FeMo2O6 [P4_2/mnm] by r2SCAN+U -> E_form -1.92 eV/atom
BaSrAg2As2 [P-3m1] by GGA-PBE -> E_form -0.81 eV/atom
CsCu3O2 [P-3m1] by HSE -> E_form -0.79 eV/atom
PtBiSb [P2_13] by r2SCAN+rVV10 -> E_form -0.39 eV/atom
ErPt2Si [Pnma] by GGA-PBE -> E_form -1.18 eV/atom
Ni3Cr2O8 [R-3m] by r2SCAN+U -> E_form -1.49 eV/atom
VOF [Cm] by r2SCAN+rVV10 -> E_form -3.00 eV/atom
HgAu2Se2 [P2_1/m] by r2SCAN+rVV10 -> E_form -0.10 eV/atom